Calculated properties

Crystal; Space group; Method; Speed of sound (shear waves, polycrystal) [km/s]; Debye temperature from elastic constants [K]
tetragonal Cd3Y2ZnZr2; #107; PET-MAD-S 1.6 (machine-learned potential); 1.662; 196.7